formula  system  theory  remark  result
amorphous In-Ga-Zn oxide (In:Ga:Zn = 1:3:6)  Ga atom (neighbours O at 1.83, 1.83 and 1.90 Å; nearest metal Zn at 2.79 Å; 1.55 Å from the defect) with the most spin in its sphere at an O vacancy (charge +1; the missing O was bonded to 1 Ga and 3 Zn; nearest metals Ga at 1.6 Å, Zn at 2.0 Å, Zn at 2.0 Å, Zn at 2.6 Å and Zn at 3.5 Å)  r2SCAN  not checked against measurements; a learned potential made the glass; this method's Ga and In couplings were 30 to 70% too small in two measured radicals; the isotropic part lacks core polarization; this form is never the stable one in HSE06  Fermi contact term of the ⁶⁹Ga nucleus 1636 MHz; ⁶⁹Ga hyperfine tensor principal component with the smallest absolute value 1563 MHz; ⁶⁹Ga HFC tensor principal value of intermediate magnitude 1563 MHz; ⁶⁹Ga hyperfine coupling Azz (largest-magnitude principal value) 1781 MHz
bond scission in a free WF5(SH) molecule to form WF5 and SH  -  B2GP-PLYP-D3(BJ)//ωB97X-D3(BJ)  not checked against measurements  bond dissociation energy at 0 K 2.45 eV
model native oxide of Cu: Cu2O(100), bridging OH coverage 5.6 per nm²  tetrakis(dimethylamido)hafnium adsorbed on a full inhibitor layer of aniline (bound by aniline + OH* → C6H6N* + H2O; 4.2 per nm²), 1.43 nm² surface unit cell  r²SCAN+rVV10  not checked against measurements  molecular adsorption energy (negative if bound) -0.75 eV
benzotriazole adsorbed on bare NiSi(010), in the setting Pnma, whose b is the shortest axis  non-dissociative adsorption, θ = 0.89 nm⁻²  r²SCAN+rVV10  the thin slab distorts; the surface is metastable, as it has a lower form  net QTAIM charge of the adsorbate -1.29 e; change in surface work function due to the adsorbate -0.73 eV
(001)-(2×1) surface of Si with a Ge surface layer one atom thick, clean away from the reaction site  reaction SiHCl* → Si* + HCl(g) (elimination from an adsorbed fragment; the group's Cl leaves with one of its own H atoms) bridging the two atoms of one dimer (Ge and Ge), surface cell area 2.36 nm²  transition-state theory on RPBE//r²SCAN+rVV10  not checked against measurements; the products lie above the transition state  log k (base 10, s⁻¹), 400 °C -2.1; log k (base 10, s⁻¹), 600 °C 1.5; log k (base 10, s⁻¹), 800 °C 3.7; log k (base 10, s⁻¹), 1000 °C 5.3
sinoite (N2OSi2)  hydrogen–vacancy complex (H(i)–V(N)), charge -2, atom: O with 2 Si at 1.59 to 1.78 Å, 2.4 Å from the defect  PBEsol ΔSCF on r²SCAN geometries  such values missed their lab check  O 1s core-electron binding energy shift (ΔCEBE) relative to the pristine lattice -2.67 eV
interstitial molecular O2 in amorphous indium gallium oxide (In:Ga = 1:1)  site next to a void, relaxing at q = 0 to triplet O2 with no O–metal bonds, Fermi level at the CBM, referenced to gas-phase O2  r2SCAN  a learned potential made the glass; not checked against measurements, and a related check on crystals missed; without dispersion; one site in one model  formation energy at charge 0 0.75 eV; formation energy at charge -1 0.25 eV; formation energy at charge -2 -0.19 eV
the gas-phase reaction SbCl2(NEtMe) → SbCl2 + NEtMe  -  a collision-limit estimate on ωB97M-V//PBE0-D3(BJ)  not checked against measurements  log10 of an upper bound on the high-pressure rate constant in s⁻¹ at 200 °C -5.8; log10 of an upper bound on the high-pressure rate constant in s⁻¹ at 300 °C -1.3; log10 of an upper bound on the high-pressure rate constant in s⁻¹ at 400 °C 1.8
amorphous Si3N4 surface with 4.3 NH2 nm⁻² and 4.3 NH nm⁻²  tetrakis(tert-butoxo)hafnium adsorbed on a full inhibitor layer of acetylacetone (enol) (bound by Hacac + NH2* → C5H7O2* + NH3; 3.4 per nm²), less one molecule per cell,, 1.16 nm² surface unit cell  rev-vdW-DF2//r²SCAN+rVV10  not checked against measurements; crowded by its periodic images; one patch of a glass that a learned potential made; the slab has a lower form  molecular adsorption energy (negative if bound) -1.20 eV
H2O2 + SiH(OH)(GeH3)2 reaction yielding H2O + Si(OH)2(GeH3)2 in water  1 M undissociated species in pure water, implicit solvent only  ωB97M-V/SMD//B3LYP-D4  checked against only a few measurements  reaction Gibbs energy ΔrG at 25 °C -433.7 kJ/mol; reaction electronic energy -449.9 kJ/mol
amorphous InGaZnO4 (a-InGaZnO4)  Ga atom (bonded to 4 O; 2.64 Å from the defect) at interstitial H (charge +1; as a hydroxyl; nearest metals Ga at 2.5 Å, Ga at 2.6 Å, In at 2.6 Å, Ga at 2.9 Å and Zn at 3.1 Å)  r2SCAN  not checked against measurements; a learned potential made the glass; without the cell's charged background, about 0.2 eV higher per unit of positive charge; with the core hole its sign may differ  initial-state gallium 1s core-electron binding energy minus its mean value in the film without defects -0.19 eV; initial-state chemical shift of the Ga 1s XPS binding energy from the same atom's defect-free value 0.12 eV
CF2 adsorbed on amorphous SiO2 with 4.1 F per nm²  coverage 0.69 per nm², intact  RPBE-D3//r²SCAN+rVV10  not checked against measurements; one small patch, and a learned potential made the glass; the surface is metastable, as it has a lower form; at best metastable, as a reacted form is lower in r2SCAN+rVV10  adsorbate binding energy Eb (more negative = stronger binding) -0.19 eV